formula	space group	case	theory	strain energy Es [meV/atom]	direction-averaged in-plane stress σip (positive for tension) [GPa]
ditin trioxide (Sn₂O₃)	C2/m	+1% biaxial strain in the (001) plane	r2SCAN+D3(BJ)	1.200	1.206